Computed values

| formula | space group | case | functional | result |
|---|---|---|---|---|
| B6P3AsSb2 | P3m1 | - | r²SCANh | calculated band gap 0.86 eV |
| Sc4AlSiNO8 | P21/c | - | HSE06 | bulk modulus 164 GPa |
| Cs2InCl5 | P4/mmm | +0.5% uniaxial strain along [100] | TPSS | calculated band gap 3.34 eV |
| gamma-Cu3Sn | Fm-3m, cubic | - | HSE06 | density of states within about 0.2 eV of the Fermi level 0.168 states/eV per atom; mean Fermi velocity 15.73 10⁵ m/s |